Calculated properties

oxygen adsorbed on a single atomic layer of titanium on platinum (111)
functional: PET-MAD (a learned potential)
O adatom adsorption energy (1/4 ML): -6.61 eV
differential E_ad of O (θ from 1/4 to 1/2 ML): -6.48 eV
differential O chemisorption energy (1/2 → 1 ML): -5.87 eV
ω_⊥ of adsorbed O at θ = 1/4 ML: 535 cm-1

Cu Σ5(310) GB + O_i (site 3, ×3 cell)
functional: PET-MAD (a learned potential)
segregation energy normalized by the number of defects: -1.02 eV
grain-boundary energy γ_GB: 0.68 J m-2
volume expansion per unit boundary area: 0.413 Å

Σ17(334) grain boundary in W with B in hole 1, in a 2-fold cell
functional: PET-MAD (a learned potential)
segregation energy normalized by the number of defects: -2.69 eV
grain-boundary energy γ_GB: 1.58 J m-2
volume expansion per unit boundary area: 0.344 Å

oxygen on the (0001) face of beryllium
functional: the mean of r²SCAN and BEEF-vdW
remark: the structure didn't stay intact
O adatom adsorption energy (1/4 ML): -3.93 eV
differential E_ad of O (θ from 1/4 to 1/2 ML): -3.74 eV
differential O chemisorption energy (1/2 → 1 ML): -1.54 eV
Φ(1/4 ML) − Φ(clean): 0.25 eV
ω_⊥ of adsorbed O at θ = 1/4 ML: 485 cm-1
ΔE for exchanging the top two layers in the presence of oxygen: 0.00 eV/atom